Calculated properties

Si, B–H complex (B_{Si}–H_{i}), charge 0, C3v symmetry, local vibrational mode: the highest of 3, an asymmetric B-H-Si stretch by r2SCAN meta-GGA (remark: rough, as the stretch pulls hard on its neighbours) => harmonic frequency 1996 cm^-1, ω_harm (64-site cell, 1 k-point) 1983 cm^-1, ω_harm (defect H → D) 1425 cm^-1
amorphous SiO2 with 4.1 OH/nm², band of the rock of CH3 bonded to N (mixed with the rock of CH3 bonded to C; the lower in wavenumber of 2 such; 4 modes per cell) at the reacting site after the step O-H* + O-Hf(NEtMe)3* → (O)2Hf(NEtMe)2* + HNEtMe (earlier: Hf(NEtMe)4 binds at O-H and loses NEtMe as HNEtMe), cell area 1.5 nm² by r²SCAN+rVV10 (remark: such values missed their lab check in r2SCAN+rVV10; one small patch, and a learned potential made the glass; the product may have lower forms) => intensity-weighted centroid of the harmonic frequencies 1112 cm^-1
β-Si3N4(0001) with surface densities of 6.0 nm⁻² for NH2 and 6.0 nm⁻² for NH, band of the rock of CH3 bonded to N (mixed with the rock of CH3 bonded to C; the higher in wavenumber of 2 such; 3 modes per cell) at the reacting site after the step N-H* + Hf(NEtMe)4 → N-Hf(NEtMe)3* + HNEtMe, cell area 1.5 nm² by r²SCAN+rVV10 (remark: such values missed their lab check in r2SCAN+rVV10; the product may have lower forms) => intensity-weighted centroid of the harmonic frequencies 1230 cm^-1